First-principles data

Task: estimate the r2SCAN result for CaY2Cu2 (space group P4/mbm, #127).
Answer: EFG Vzz (Ca) 1.96 ×10²¹ V/m², electric field gradient asymmetry η at the calcium nucleus 0.00, Ca NQCC (absolute value) 1.93 MHz, highest ν_NQR(Ca) 0.414 MHz, EFG Vzz (Y) 5.61 ×10²¹ V/m² and electric field gradient asymmetry η at the yttrium nucleus 0.18